First-principles data

non-crystalline Ga-Zn oxide of metal composition Ga:Zn = 5:1, Ga atom (bonded to 5 O; 3.53 Å from the defect) at an O vacancy (charge 0; the missing O was bonded to 3 Ga; nearest metals Ga at 1.5 Å, Ga at 1.9 Å, Ga at 2.5 Å, Ga at 3.1 Å and Ga at 3.5 Å) by DFT-r2SCAN (remark: such values missed their lab check; a learned potential made the glass; the sign means little, as η is near 1) => ⁷¹Ga QCC (C_Q) 9.1 MHz, electric field gradient asymmetry parameter 0.94
gas-phase reaction GaBr3 + NH3 → GaBr2(NH2) + HBr by r2SCAN-D4//ωB97M-V (remark: not checked against measurements; the saddle lies below the separated products; the barrier from the reactants' complex may be much higher) => enthalpy of activation, ΔH‡, at T = 298 K for a single step, with separated reactants as the zero of enthalpy 43.3 kJ mol⁻¹
second transition state of the Si-N bond-breaking wet-etch reaction between aqueous H$_{2}$SO$_{4}$ and Si(NH$_{2}$)$_{3}$-N(SiH$_{3}$)$_{2}$ (SiN_x cluster model), 3 further explicit waters, etchant at 1 mol/L, its parts already together, associative path; at this point: H transfer by ωB97M-V/SMD//B3LYP-D4 => WBI of the Si–N bond to the leaving group 0.74, IAO atomic charge at the Si centre 1.72 e, leaving-nitrogen IAO charge -1.33 e
BCl2 adsorbed on Ru(0001) precovered with 23.6 B per nm², 1.02 nm² cell by r2SCAN+rVV10//rev-vdW-DF2 (remark: the same calculation in rev-vdW-DF2 missed its lab check on clean surfaces; the layer has a lower arrangement that the search missed; the search may have missed a lower arrangement of the layer) => formation energy relative to HCl(g), BH$_{3}$(g) and H$_{2}$(g) -3.08 eV